{"compound": "AgAuSn8", "space_group": "C222, #21", "method": "WC", "formation enthalpy [eV/atom]": -0.06}
{"compound": "La2PtSnO6", "space_group": "R-3, #148", "method": "DFT (PBE)", "remark": "doubtful: it includes the strain energy of another functional's geometry", "formation enthalpy [eV/atom]": -2.03}
{"compound": "Hf2TiWSi8", "space_group": "C222", "method": "DFT (PBEsol)", "remark": "doubtful: it includes the strain energy of another functional's geometry", "formation enthalpy [eV/atom]": -0.54}
{"compound": "InNbO4", "space_group": "Cmmm", "method": "DFT (PBE)", "formation enthalpy [eV/atom]": -2.27}
{"compound": "Ta2InC", "space_group": "P63/mmc, #194", "method": "DFT (PBEsol)", "remark": "doubtful: it includes the strain energy of another functional's geometry", "formation enthalpy [eV/atom]": -0.46}
{"compound": "ZnPbPAs", "space_group": "R3m", "method": "PET-OMat-S (machine-learned potential)", "formation enthalpy [eV/atom]": 0.02}
{"compound": "ZrMoN2", "space_group": "P-6m2, #187", "method": "MACE-MPA-0 (machine-learned potential)", "formation enthalpy [eV/atom]": -0.80}
{"compound": "ordered Hf0.4Zr0.4Ti0.2N", "space_group": "R-3m, #166", "method": "DFT (PBEsol)", "formation enthalpy [eV/atom]": -1.95}
{"compound": "CdMnO2", "space_group": "R-3m, #166", "method": "AM05", "remark": "doubtful: it includes the strain energy of another functional's geometry", "formation enthalpy [eV/atom]": -1.00}
{"compound": "PtIn4", "space_group": "Im-3m", "method": "DFT (r2SCAN)", "formation enthalpy [eV/atom]": -0.18}
{"compound": "ScBa2BiO6", "space_group": "P4/mmm, #123", "method": "RPBE", "formation enthalpy [eV/atom]": -2.26}
{"compound": "CdS", "space_group": "P-6m2, #187", "method": "MACE-MPA-0 (machine-learned potential)", "remark": "doubtful: it includes the strain energy of another functional's geometry", "formation enthalpy [eV/atom]": -0.36, "expt.": "CdS (P63mc): formation enthalpy = -161.9 kJ/mol (single crystal, 298 K)"}
{"compound": "ordered Sc0.5Ga0.5N", "space_group": "R-3m, #166", "method": "PET-MAD-S 1.6 (machine-learned potential)", "formation enthalpy [eV/atom]": -1.20}
{"compound": "ZnSiTe3", "system": "2D sheet", "method": "MACE-MPA-0 (machine-learned potential)", "formation enthalpy [eV/atom]": -0.05}
{"compound": "ordered PbHf0.5Ti0.5O3", "space_group": "P4mm, #99", "method": "rSCAN", "remark": "doubtful: it includes the strain energy of another functional's geometry", "formation enthalpy [eV/atom]": -2.75}
{"compound": "post-perovskite CaRuO3", "method": "DFT (r2SCAN)", "remark": "doubtful: it includes the strain energy of another functional's geometry", "formation enthalpy [eV/atom]": -2.01}
{"compound": "MgTiO3", "space_group": "C2/m, #12", "method": "DFT (PBEsol)", "formation enthalpy [eV/atom]": -2.98, "expt.": "MgTiO3 (geikelite, R-3): formation enthalpy = -1572.8 kJ/mol, or -3.2602 eV/atom (298.15 K)"}
{"compound": "ordered W0.5Mo0.5S1.5Se0.5", "space_group": "P3m1, #156", "method": "r²SCAN+rVV10", "remark": "doubtful: it includes the strain energy of another functional's geometry", "formation enthalpy [eV/atom]": -0.92}
{"compound": "PdMoSe4", "space_group": "P2/m, #10", "method": "rev-vdW-DF2", "formation enthalpy [eV/atom]": -0.26}
{"compound": "MgCd3S2Se2", "space_group": "P3m1", "method": "PET-OMAD-S (machine-learned potential)", "formation enthalpy [eV/atom]": -0.77}
{"compound": "MgAlLuO4", "space_group": "I4mm, #107", "method": "SevenNet-0 (machine-learned potential)", "formation enthalpy [eV/atom]": -2.44}
{"compound": "Ag4S3", "space_group": "R-3m, #166", "method": "PET-OMat-S (machine-learned potential)", "formation enthalpy [eV/atom]": 0.09}
{"compound": "Pb2RuSnO6", "space_group": "P4/mmm", "method": "DFT (r2SCAN)", "remark": "doubtful: it includes the strain energy of another functional's geometry", "formation enthalpy [eV/atom]": -1.30}
{"compound": "CaCuH3", "space_group": "Pm-3m", "method": "SevenNet-l3i5 (machine-learned potential)", "formation enthalpy [eV/atom]": -0.31}